Computed values

monoclinic Ca3LaRh2 (space group C2/m) by r²SCAN -> shortest Rh–Rh distance 2.73 Å, La–Rh nearest-neighbor distance 2.82 Å, Ca–Rh nearest-neighbor distance 2.90 Å
orthorhombic Sr2AuUS5 (space group Cmc2_1) by r²SCAN -> Au–S nearest-neighbor distance 2.39 Å, U–S nearest-neighbor distance 2.61 Å, Sr–S nearest-neighbor distance 2.95 Å
La3Cu2Ag (space group P4/mmm) by r²SCAN -> La–Cu nearest-neighbor distance 3.15 Å, La–Ag nearest-neighbor distance 3.30 Å
cubic NaRaH3 (space group Pm-3m) by r²SCAN -> Na–H nearest-neighbor distance 2.17 Å, Ra–H nearest-neighbor distance 3.07 Å
trigonal V3CrGa2N2 (space group P3m1) by r²SCAN -> V–N nearest-neighbor distance 2.00 Å, Cr–N nearest-neighbor distance 2.01 Å, V–Ga nearest-neighbor distance 2.68 Å
monoclinic Nb3Mn8Zn (space group Cm) by r²SCAN -> shortest Mn–Mn distance 2.39 Å, Mn–Zn nearest-neighbor distance 2.80 Å, Nb–Mn nearest-neighbor distance 2.80 Å, shortest Nb–Nb distance 2.82 Å
monoclinic C23H19N3S2 (space group C2) by r2SCAN+rVV10 -> C–H nearest-neighbor distance 1.08 Å, C–N nearest-neighbor distance 1.27 Å, shortest C–C distance 1.39 Å, C–S nearest-neighbor distance 1.77 Å
monoclinic HfFe2Pd8 (space group C2/m) by r²SCAN -> Fe–Pd nearest-neighbor distance 2.60 Å, Hf–Pd nearest-neighbor distance 2.72 Å
Zr5Bi3N (space group P63/mcm) by r²SCAN -> Zr–N nearest-neighbor distance 2.34 Å, shortest Zr–Zr distance 2.97 Å, Zr–Bi nearest-neighbor distance 2.99 Å
rhombohedral Ca4RhAu3 (space group R-3m) by r²SCAN -> Ca–Au nearest-neighbor distance 2.98 Å, Ca–Rh nearest-neighbor distance 3.00 Å
Cu3B7O13I boracite by r2SCAN+U -> B–O nearest-neighbor distance 1.43 Å, Cu–O nearest-neighbor distance 2.02 Å, Cu–I nearest-neighbor distance 3.00 Å
tetragonal LaAuN (space group P4/nmm) by r²SCAN -> Au–N nearest-neighbor distance 2.36 Å, La–N nearest-neighbor distance 2.42 Å
tetragonal Sr2YCu3O6 (space group P4/mmm) by r²SCAN -> Cu–O nearest-neighbor distance 1.80 Å, Y–O nearest-neighbor distance 2.39 Å, Sr–O nearest-neighbor distance 2.72 Å
orthorhombic Sr3Au3Al2 (space group Cmcm) by r²SCAN -> Au–Al nearest-neighbor distance 2.61 Å, Sr–Au nearest-neighbor distance 3.17 Å
monoclinic Rb2In2Sb3 (space group P2_1/c) by r2SCAN+rVV10 -> In–Sb nearest-neighbor distance 2.82 Å, Rb–Sb nearest-neighbor distance 3.54 Å, Rb–In nearest-neighbor distance 3.60 Å
trigonal RbMnAtO6 (space group P312) by r²SCAN -> Mn–O nearest-neighbor distance 1.90 Å, At–O nearest-neighbor distance 2.01 Å, Rb–O nearest-neighbor distance 2.89 Å
monoclinic Co3Ir7 (space group C2/m) by r²SCAN -> Co–Ir nearest-neighbor distance 2.61 Å, shortest Ir–Ir distance 2.63 Å
monoclinic LiTiVSe4 (space group Cm) by r²SCAN -> Ti–Se nearest-neighbor distance 2.50 Å, V–Se nearest-neighbor distance 2.55 Å, Li–Se nearest-neighbor distance 2.69 Å
triclinic C20H15OPS2 (space group P-1) by r2SCAN+rVV10 -> C–H nearest-neighbor distance 1.08 Å, shortest C–C distance 1.37 Å, P–O nearest-neighbor distance 1.50 Å, C–S nearest-neighbor distance 1.71 Å
Y4GeTe3 (space group I4/mmm) by r2SCAN+rVV10 -> Y–Ge nearest-neighbor distance 2.83 Å, Y–Te nearest-neighbor distance 3.03 Å
Eu3Sc2O7 (space group Cmc21) by r²SCAN -> Sc–O nearest-neighbor distance 2.06 Å, Eu–O nearest-neighbor distance 2.30 Å
orthorhombic Bi2NpO6 (space group Pnnm) by r2SCAN+U -> Np–O nearest-neighbor distance 1.84 Å, Bi–O nearest-neighbor distance 2.15 Å
monoclinic C16H16CuN2S4 (space group P2_1/c) by r2SCAN+rVV10 -> H–C nearest-neighbor distance 1.08 Å, N–C nearest-neighbor distance 1.33 Å, shortest C–C distance 1.39 Å, C–S nearest-neighbor distance 1.72 Å, Cu–S nearest-neighbor distance 2.28 Å
monoclinic CaSbF5 (space group C2/c) by r²SCAN -> Sb–F nearest-neighbor distance 2.14 Å, Ca–F nearest-neighbor distance 2.21 Å